First-principles data

## LaPtPb2 (P4/nmm)
PBEsol results
density of states within about 0.2 eV of the Fermi level: 0.381 states/eV per atom

## CuInSn2O6 (R3)
TM results
density of states within about 0.2 eV of the Fermi level: 0.735 states/eV per atom

## W3Co2Al3 (No. 189), cell parameters taken from Ti3Co2Al3
r²SCAN+rVV10 results
density of states within about 0.2 eV of the Fermi level: 0.743 states/eV per atom

## NbMn2Ga (No. 225)
BEEF-vdW results
density of states within about 0.2 eV of the Fermi level: 0.797 states/eV per atom
mean Fermi velocity: 2.065 10⁵ m/s
spin polarisation near the Fermi level: -95.84 %
largest spin moment on one atom: 1.238 μB

## Cr4CoNiB4 (No. 47), -1% biaxial strain parallel to (100)
PBEsol results
density of states within about 0.2 eV of the Fermi level: 0.665 states/eV per atom
energy relative to the unstrained cell: 2.603 meV/atom
mean in-plane stress, positive in tension: -4.824 GPa

## LaIr2Zn2 (I4/mmm), +1.8% shear strain between [100] and [001]
r²SCAN+SOC results
density of states within about 0.2 eV of the Fermi level: 0.451 states/eV per atom

## BaRu2BiP (No. 107)
HSE12s results
density of states within about 0.2 eV of the Fermi level: 0.358 states/eV per atom
shear modulus (Hill average): 34.00 GPa
Young's modulus (Hill average): 87.90 GPa
elastic constant C11: 137.9 GPa
elastic constant C12: 78.15 GPa
elastic constant C13: 55.45 GPa

## AgCuAu2Sn2 (Immm), -2% uniaxial strain along [100]
AM05 results
remark: doubtful: it relaxed to a cell whose proportions differ from the given one's by over 8%
density of states within about 0.2 eV of the Fermi level: 0.319 states/eV per atom
energy relative to the unstrained cell: 0.340 meV/atom
uniaxial stress, positive in tension: -0.430 GPa

## HfZrTiRuN4 (No. 10), +3% biaxial strain parallel to (001)
r2SCAN results
density of states within about 0.2 eV of the Fermi level: 0.736 states/eV per atom
energy relative to the unstrained cell: 23.39 meV/atom
mean in-plane stress, positive in tension: 11.56 GPa

## V2ReS6 (Cm), on the lattice of Ta2ReS6
r²SCAN+D3(BJ) results
density of states within about 0.2 eV of the Fermi level: 0.416 states/eV per atom
shear modulus (Hill average): 29.83 GPa
Young's modulus (Hill average): 69.45 GPa
Poisson's ratio (Hill average): 0.164

## TaWTiS6 (Cm)
BEEF-vdW results
density of states within about 0.2 eV of the Fermi level: 0.395 states/eV per atom

## Os3Ge (No. 194)
WC results
density of states within about 0.2 eV of the Fermi level: 1.104 states/eV per atom